Computed values

Within optB86b-vdW on r²SCAN geometries, vacancy-mediated migration of Ga in NiSi (Pnma) (replacing silicon, paired with a silicon vacancy, b the shortest and c the longest axis) (remark: not checked against measurements) is found to have a solute–vacancy binding energy (positive = attractive) of -0.06 eV. interstitial fluorine in amorphous indium zinc oxide (In:Zn = 5:1) (site of a twofold-coordinated fluoride anion at charge -1, F–Zn and F–In distances of 2.01 and 2.14 Å respectively, Fermi energy at the conduction band edge, with respect to ½F2) was studied in HSE06 (remark: a learned potential made the glass; not checked against measurements; one site in one model), where its defect formation energy, q = -1 equals -2.46 eV. Within ωB97M-V//ωB97X-D3(BJ), gaseous GeMeI (name: iodo(methyl)germanium) (remark: not checked against measurements) is found to have an ionization energy without geometry relaxation of 8.71 eV, an adiabatic ionisation potential (AIP) of 8.45 eV and an adiabatic electron affinity (EA_a) of 1.27 eV. monoclinic (P21/c) HfO2 with Al on 6.25% of the cation sites and compensating vacancies on 1.56% of the O sites, with the dopants filling adjacent cation planes in turn, normal to the polar phase's b axis (stress-free, Hf30Al2O63 cell) was studied in GGA-PBEsol (remark: not checked against measurements), where its mean optical dielectric constant equals 4.83. The reaction O-H* + Mo(NMe2)4 → O-Mo(NMe2)3* + HNMe2 (Mo(NMe2)4 = tetrakis(dimethylamido)molybdenum) at a full inhibitor layer of (dimethylamino)trimethylsilane (bound by SiMe3(NMe2) + H* → SiC3H9* + C2H7N; 2.8 per nm²), less one molecule per cell, on a-SiO2 with a surface OH coverage of 4.1 per nm² (1.45 nm² supercell, gas pressure 10 Pa) was studied in transition-state theory on r²SCAN+rVV10 (remark: not checked against measurements; from a constrained structure, not a true saddle; its electronic state is in doubt; one patch of a glass that a learned potential made; the slab has a lower form; with estimated vibrations), where its Arrhenius Ea of the reaction from the adsorbed state at 250 °C equals 0.95 eV, its log10 of the attempt frequency for reaction from the adsorbed state in s⁻¹ at 250 °C equals 9.9, its log10 of the surface reaction rate constant relative to the adsorbed state, k in s⁻¹, T = 250 °C equals 0.8, its log10 of the back-reaction rate constant in s⁻¹ at 250 °C equals 1.6 and its log10 γ (γ = reaction probability per collision) at 250 °C equals -12.2. Within rev-vdW-DF2, an ordered monolayer of the phosphonic acid C8H19O3P (R-PO(OH)2 → RPO3* + H2, R = octyl) on bare Co(0001) (4.76 molecules per nm², 1 per cell) (remark: not checked against measurements) is found to have a ΔE_rxn per molecule (vs uncoated surface + gas, negative if favourable) of -2.01 eV, an area-normalized reaction energy with respect to the uncoated substrate and the vapor (negative values favorable) of -9.6 eV/nm² and a φ (uncoated substrate) of 5.22 eV. Within PBEsol (partly with r²SCAN force constants) + T-matrix and Boltzmann transport, Zr_Ge in zinc-blende GeSi (modeled as ordered, uncharged defect, with off-centering of the zirconium atom) (remark: the same calculation in r2SCAN missed its lab check; from a small supercell, whose images affect the defect strongly; the real, disordered material conducts heat much less well) is found to have a defect density required to reduce the lattice thermal conductivity by 10% at 300 K of 2.7e+18 cm⁻³ and a defect density required to reduce the lattice thermal conductivity by 50% at 300 K of 4.1e+19 cm⁻³. The etch step (*N)3SiF + COF2(g) → (*N)2SiF2 + *N(COF) (COF2 breaking the Si-N back bond) on amorphous Si3N4 terminated with 4.3 F atoms and 4.3 NH groups per nm² (Si center, neighbors before reaction F (1.58 Å), N (1.73 Å), N (1.77 Å) and N (1.80 Å), scission of the 1.77 Å bond, 1.16 nm² cell) was studied in transition-state theory on RPBE//r²SCAN+rVV10 (remark: r2SCAN+rVV10 missed its lab check on barriers; its edge-sharing tetrahedra may be unusually reactive; one patch of a glass that a learned potential made; one site of one small amorphous model; the surface is metastable, as it has a lower form), where its log10 reaction rate (s⁻¹ per free site, from gas, 1 Torr, 25 °C) equals -26.7, its log10 reaction rate (s⁻¹ per free site, from gas, 1 Torr, 250 °C) equals -15.2 and its log10 reaction rate (s⁻¹ per free site, from gas, 1 Torr, 600 °C) equals -9.0. Within HSE06 at r²SCAN's lattice, C on O's site next to Si on Hf's site in monoclinic HfO2 (P21/c) (charge +2, at a 3-fold site of O, C1 symmetry, local vibrational mode: the highest of 2) (remark: its lab check passed, but had no case like this) is found to have a harmonic frequency of 1059 1/cm. Within optB88-vdW//rev-vdW-DF2, CHCH(O)CHCHC on W(110) (remark: the same calculation in rev-vdW-DF2 missed its lab check) is found to have a formation energy (gas-phase references: CH4, H2O, H2) of 3.27 eV. aqueous Si-O scission with NH3 as the etching species (Si(OH)F2-OSiH3 cluster for SiO2) (1 M etchant, 3 more waters treated explicitly, associative channel) was studied in ωB97M-V/SMD//B3LYP-D4 (remark: this method missed its lab check; the change with temperature is unreliable), where its activation free energy at 80 °C (largest rise from the reactants or any earlier minimum, on or off the pathway) equals 80.7 kJ mol⁻¹ and its log10 of the Eyring rate constant per bond (s⁻¹) at 80 °C and 1 M etchant equals 0.9. gaseous TaF(OH)⁻ (anion of: fluoro(hydroxo)tantalum) was studied in ωB97M-V//ωB97X-D3(BJ) (remark: a ground state's spin is unsure), where its ground-state multiplicity equals 3.